DFT results

HSE06 run on orthorhombic Au1 Rb1 Se1 (Cmcm), -1% isotropic strain within the (001) plane finished: calculated direct gap E_g,dir = 3.001 eV
PET-MAD-S 1.6+D3(BJ) (machine-learned potential) run on tetragonal Cs1 Na2 P1 Se4 (I-42m) (remark: without LO-TO splitting) finished: highest-frequency Γ mode without LO–TO splitting = 416 cm^-1
r²SCAN run on γ-TaNO, +0.8% isotropic strain within the (100) plane (remark: doubtful) finished: reciprocal of the direction-averaged inverse hole effective mass = 1.186 mₑ
HSE06+D3(BJ) run on C18H4Cl4As4S4 (P-1) finished: V/N = 15.6 Å3/atom